Calculated properties

Task: estimate the r²SCAN on HSE06 geometries result for N on O's site next to N on O's site in HfZrO4 (space group Pc) (polar orthorhombic phase, Hf and Zr in alternate (001) planes, charge +3, spin 1/2, on the O site with 2 Hf and 1 Zr at a mean 2.11 Å and the O site with 2 Hf and 2 Zr at a mean 2.19 Å, about C1 symmetry, nucleus: O with 2 Hf at 2.04 to 2.15 Å and 1 Zr at 2.18 Å, 2.61 Å from the atom with the most spin) (remark: in a test radical the isotropic part was over 25% off the all-electron value).
Answer: ¹⁷O isotropic hyperfine coupling constant -11.5 MHz and anisotropic ¹⁷O hyperfine coupling constant b (A∥ = a + 2b) -4.43 MHz

Q: What does r²SCAN on HSE06 geometries give for Y_Ti-Y_Ti in anatase (TiO2) (charge -1, spin 1/2, about C1 symmetry, nucleus: O with 3 Ti at 1.91 to 2.01 Å, 2.59 Å from the atom with the most spin) (remark: in a test radical the isotropic part was over 25% off the all-electron value)?
A: The ¹⁷O isotropic hyperfine coupling constant is -16.5 MHz and the anisotropic ¹⁷O hyperfine coupling constant b (A∥ = a + 2b) is -10.4 MHz.

Task: estimate the r²SCAN on HSE06 geometries result for S_O-Be_Ga in monoclinic Ga2O3 (charge 0, spin 1/2, on the Ga site with 4 O at a mean 1.84 Å and the O site with 3 Ga at a mean 1.91 Å, about Cs symmetry, nucleus: O with 3 Ga at 1.84 to 1.95 Å, 2.89 Å from the atom with the most spin, mean of 2 alike) (remark: this charge is never the stable one; in a test radical the isotropic part was over 25% off the all-electron value).
Answer: ¹⁷O isotropic hyperfine coupling constant -15.6 MHz and anisotropic ¹⁷O hyperfine coupling constant b (A∥ = a + 2b) -7.98 MHz

Q: What does PBEsol on HSE06 geometries give for Ca_Al-C_O in alpha-Al2O3 (charge -1, spin 1, about C1 symmetry, nucleus: O with 4 Al at 1.85 to 2.01 Å, 2.63 Å from the atom with the most spin)?
A: The ¹⁷O isotropic hyperfine coupling constant is -11.3 MHz, the anisotropic ¹⁷O hyperfine coupling constant b (A∥ = a + 2b) is -4.56 MHz, the ¹⁷O quadrupole coupling constant is 2.38 MHz and the spin density integrated over the atom's Voronoi cell is 0.057 electrons.